crystal & symmetry & case & functional & remark & result \\
\hline
InGaZnO4 & P2/m & Rh on Ga's site, with its cations ordered, in its lowest form at each charge & DD-r2SCAN & not checked against measurements & ΔV$_{rel}$ (q = +2, E$_{F}$ = E$_{V}$) 8.2 Å3; relaxation volume in charge state +2 with the Fermi level at the conduction band minimum 15.6 Å3; strain derivative of the defect formation energy, dE_f/dε, for biaxial tension in the (001) plane, q = +2, E$_{F}$ at the VBM 32 meV/%; strain coefficient of the formation energy for uniaxial stress along [100], tension positive, charge state q = +2, E$_{F}$ = VBM -13 meV/% \\
Rh(CH$_{2}$CHCH$_{2}$)$_{3}$* dissociation into Rh(CH$_{2}$CHCH$_{2}$)$_{2}$* and CH$_{2}$CHCH$_{2}$* on H-precovered Rh(111) (5.1 H/nm²) & - & 1.57 nm² cell & harmonic transition-state theory on optB88-vdW//rev-vdW-DF2 & the same calculation in rev-vdW-DF2 missed its lab check on clean surfaces' barriers; any barrier to entering the layer is left out; only an estimate, as no saddle converged; may be too fast, as any rise to the separated fragments isn't counted & log10(reaction probability per collision from the gas) at 300 °C, site blocking by the layer ignored 0.0 \\
Pd$_{2}$B & #58 & (100) top surface, current along [001], single crystal with fully diffuse surfaces & r2SCAN + a Boltzmann size-effect model & not checked against measurements; its bulk resistivity comes from a calculation that missed its lab check & resistivity of a 5 nm wide square wire at 295 K 84.7 μΩ·cm; resistivity of a 10 nm wide square wire at 295 K 52.9 μΩ·cm; resistivity of a 20 nm wide square wire at 295 K 37.0 μΩ·cm \\
a-SiO$_{2}$ slab with 4.1 surface OH per nm² & - & reaction EtOH → OEt* + H* (by O-H scission, opening one of the surface's Si-O bonds; EtOH = ethanol), 1.45 nm² cell, gas at 10 Pa & transition-state theory on rev-vdW-DF2//r2SCAN+rVV10 & this method missed its lab check on sticking probabilities; a lower path may exist; one patch of a glass that a learned potential made; the product can fall back, so it assumes a further step that takes 1 s; the slab has a lower form; with estimated vibrations & log10 of the net turnover frequency in s⁻¹ at 150 °C, neglecting competing reactions -4.8; log10 of the net turnover frequency in s⁻¹ at 250 °C, neglecting competing reactions -6.2; log10 of the net turnover frequency in s⁻¹ at 350 °C, neglecting competing reactions -7.3; log10 of the net turnover frequency in s⁻¹ at 450 °C, neglecting competing reactions -8.0 \\
ZnO & #186 & slip by 1/3[$\bar{1}$2$\bar{1}$0] on the (10$\bar{1}$0) plane, between atomic planes 0.93 Å apart, between its closer planes & PBEsol on r2SCAN geometries & not checked against measurements & unstable stacking energy, atoms relaxed laterally as well as along the fault normal 1444 mJ/m² \\
Si(100)(2×1)-Br, one Br atop each dimer atom & - & etch step (*Si)2(*SiBr)SiBr + Br2(g) → (*Si)2SiBr2 + *SiBr2 (Br2 breaking the Si-Si dimer bond), 1.18 nm² cell & r2SCAN+rVV10 & not checked against measurements; a ligand bridges two atoms, which the equation doesn't show & energy of reaction, separated reactants to product 0.07 eV \\
bcc Ta & - & C$_{i}$ migration, path: the lowest for long-range travel & DFT (PBEsol) & this method missed its lab check & lowest principal value of the migration dipole tensor, P$_{saddle}$ − ⟨P$_{ground}$⟩ with the ground state averaged over its orientations (positive when it dilates the lattice) -4.3 eV; middle principal value of the elastic dipole difference between the transition state and the orientational average of the ground state, positive for expansion 4.0 eV; max. principal value of the migration dipole tensor, transition state minus orientational average of the ground state (> 0 for expansion) 4.0 eV \\
gas-phase reaction tmeda → 2 CH3N(CH2)CH3 & - & tmeda: tetramethylethylenediamine & a collision-limit estimate on ωB97M(2)//PBE0-D3(BJ) with Lindemann falloff & not checked against measurements & upper bound on the rate constant as log10(k/s⁻¹), 300 °C, 100 Pa N$_{2}$ -6.6 \\
gaseous SnCl2(AsH3) & - & name: (arsine)dichlorotin & ωB97M-V//ωB97X-D3(BJ) & not checked against measurements & VIE 9.23 eV; IP_ad 8.75 eV; E(neutral) − E(anion) with both at the neutral equilibrium geometry 0.39 eV; adiabatic electron affinity for forming the anion as weakly bound fragments 1.44 eV; vertical detachment energy of the anion (weakly bound fragments) 1.85 eV \\
beta-Si$_{3}$N$_{4}$ & - & C–O complex (C$_{Si}$–O$_{i}$), charge -2, C1 symmetry, atom: the defect's C, with 1 O and 2 N as neighbours & DFT (r2SCAN) & further local modes may be missing & Einstein wavenumber ν̃_E in the stiffest direction with the remaining atoms held fixed 1336 cm-1; Einstein wavenumber along the intermediate principal axis (all other atoms fixed) 969 cm-1; Einstein wavenumber along the softest principal axis (all other atoms fixed) 631 cm-1 \\
Ag & - & substitutional In atom & DFT (PBEsol) & this method missed its lab check & diagonal component of the isotropic elastic dipole tensor, P$_{11}$ = P$_{22}$ = P$_{33}$ (positive for lattice expansion) 3.3 eV \\
CO adsorbed on the Ru(10$\bar{1}$5) surface & - & - & RPBE//rev-vdW-DF2 & the same calculation in rev-vdW-DF2 missed its lab check & E$_{ads}$ (negative if bound) -1.42 eV; reaction energy to form it from the gases CH$_{4}$, H$_{2}$O and H$_{2}$ 1.30 eV \\
gaseous CoH2 & - & name: cobalt dihydride & CCSD(T)//ωB97X-D3(BJ) & not checked against measurements & adiabatic ionisation energy to the rearranged cation 7.47 eV; E(neutral) − E(anion) with both at the neutral equilibrium geometry 1.36 eV; adiabatic electron affinity EA_ad 1.37 eV; VDE (anion) 1.37 eV \\
clean GaN(10$\bar{1}$0) surface with an adsorbed Co_6 cluster & - & unreacted with the surface & rev-vdW-DF2 & the same calculation in r2SCAN+rVV10 missed its lab check; the flat form isn't level & energy of the heaped or upright form less the flat-lying form -0.10 eV \\
gas-phase dissociation Ru(dmae) → Ru + dmae & - & dmae: 2-dimethylaminoethoxo & r2SCAN-D4//ωB97X-D3(BJ) & not checked against measurements; a ground state's spin is unsure; an atom's spin-orbit lowering may be too small & 0 K bond dissociation energy 3.05 eV \\
gas-phase reaction SnBr4 → SnBr3 + Br & - & - & a collision-limit estimate on ωB97M(2)//PBE0-D3(BJ) & not checked against measurements & log₁₀ of the upper-bound high-pressure-limit rate coefficient in s⁻¹ at 200 °C -14.7; log₁₀ of the upper-bound high-pressure-limit rate coefficient in s⁻¹ at 300 °C -9.0; log₁₀ of the upper-bound high-pressure-limit rate coefficient in s⁻¹ at 400 °C -5.1 \\